DFT results

| Crystal | Symmetry | Case | Functional | Remark | Calculated band gap [eV] | expt. |
|---|---|---|---|---|---|---|
| Co-Pt-Ni compound Co₅PtNi₂ | I4/mmm | - | N12 | - | 0.0 | - |
| Cs₂PdSe₂ (cesium palladium selenide) | Immm | - | HSE06 hybrid DFT | - | 1.9 | - |
| Ta-Mo-Cu-Pt compound TaMoCuPt | Pmmm | - | WC | - | 0.0 | - |
| Sr2ZnCd3Sn2Si2 | C2 | on the lattice of Sr2ZnCd3Ge2Si2 | DFT (PBEsol) | - | 0.0 | - |
| LiCuGa2Se2S2 | C2 | +2.4% biaxial strain in the (010) plane | HSE06 hybrid DFT | - | 2.4 | - |
| Cd₅SSeTe₃ | R3m | - | optB88-vdW | doubtful: the gap is so narrow that the bands may be crossed or inverted | 0.0 | - |
| PbB₂SnO₆ | R-3 | - | HSE06 hybrid DFT | - | 5.0 | - |
| Ta-Cr compound Ta₄Cr₃ | I4/mmm | - | WC | - | 0.0 | - |
| TaCuGaAl | Pmmm | - | HSE06 hybrid DFT | - | 0.0 | - |
| Rb2Ca2H4ClF | I4/mmm | - | rVV10 | - | 2.9 | - |
| Mo4GeSn3 | P-6m2 | - | HSE06 hybrid DFT | - | 0.0 | - |
| HgPtCl₆ (mercury platinum chloride) | C2/m | uniaxially strained by +1.5% along [001] | r2SCAN meta-GGA | - | 1.5 | - |
| CsZnAs (cesium zinc arsenide) | P6₃/mmc | - | HSE06 hybrid DFT | - | 1.1 | - |
| CsRb₂CeCl₆ (cesium rubidium cerium chloride) | R3 | - | HSE06 hybrid DFT | - | 4.8 | - |
| 2H delafossite copper aluminum dioxide | - | +1.6% (10-10) biaxial strain | DFT (PBEsol) | - | 1.7 | - |
| rock-salt lead monoselenide | - | +2.4% (110) biaxial strain, out-of-plane dimension fixed | r2SCAN meta-GGA | - | 0.7 | unstrained PbSe (halite, Fm-3m): band gap = 0.26 eV (298 K) |
| SrSnF₆ (strontium tin fluoride) | Fm-3m | - | GLLB-SC | - | 10.7 | - |
| Ca₃MgN (calcium magnesium nitride) | Pm-3m | - | HSE12+SOC | - | 0.0 | - |
| W₂GaC (tungsten gallium carbide) | P6₃/mmc | - | HSE06 hybrid DFT | - | 0.0 | - |
| Mg₃Zn₂Se₂Te₃ | R3m | +1% (10-10) biaxial strain | PBEsol+D3(BJ) | - | 0.8 | - |
| Rh₂Sb (rhodium antimonide) | P6₃/mmc | - | DFT-LDA | - | 0.0 | - |
| W-Ru-Pt-Ni compound WRuPtNi | Pmmm | - | HSE06 hybrid DFT | - | 0.0 | - |
| wurtzite gallium mononitride | P6₃mc | - | HSE06 hybrid DFT | - | 3.2 | band gap = 3.4 eV (hexagonal) |
| Hf-Nb-Fe compound HfNbFe | Imma | - | HISS | - | 0.0 | - |